A neutral Pd-on-In antisite in Ti2Pd2InSb in Fdd2 (24-atom cell) was studied in GGA-PBEsol, where its calculated widest gap in the density of states around EF equals 0.306 eV and its calculated HOMO-LUMO energy gap ΔEHL equals 0.000 eV.

An As substitutional on Te (As_{Te}) in stannite-type Cu2CdGeTe4 (1-in-16 replacement) was studied in HSE06, where its calculated widest gap in the density of states around EF equals 0.502 eV and its calculated HOMO-LUMO energy gap ΔEHL equals 0.000 eV.